Calculated properties

CaZn4Si3 (P4/mmm)
functional: BEEF-vdW
electronic density of states near the Fermi level (within about 0.4 eV): 0.193 states/eV per atom

La₂PdAl₂ (C2/m), (001) surface plane, t_film = 9.2 Å
functional: r2SCAN+SOC
remark: doubtful: it includes the strain energy of another functional's geometry
E_surf: 1.00 J/m²

Fe₄PtPd₂Ni₃ (P4mm)
functional: PBEsol+DMFT
largest paramagnetic-state d-shell local moment at long times: 2.574 Bohr magnetons
maximum equal-time d-shell moment: 2.795 Bohr magnetons

NbMoWPt₂Si₆ (Cm)
functional: HSE
ΔHf: -0.35 eV/atom

ThAu₂In, (110)-oriented slab, roughly 12 Å in thickness, outermost Au sites occupied by Pd
functional: r²SCAN
electronic density of states near the Fermi level (within about 0.2 eV): 0.498 states/eV per atom

AlSb (P4₂/mnm), neutral interstitial He, Al-rich environment, 32 atoms per supercell
functional: MACE-MPA-0+D3(BJ) (machine-learned potential)
defect formation enthalpy ΔHf: 0.14 eV

Hf₃WAl₈ (R3m), Zn substitutional on Al (site 2 of 4), 1 in every 32 substituted
functional: GGA-PBEsol
electronic density of states near the Fermi level (within about 0.4 eV): 0.459 states/eV per atom

Al2CS (I-42d), Cl substituting for S, 1 in 10
functional: r2SCAN+rVV10
theoretical largest eigenvalue gap in the neighborhood of the Fermi level: 2.061 eV
theoretical energy of the lowest unoccupied state relative to the highest occupied state: 0.000 eV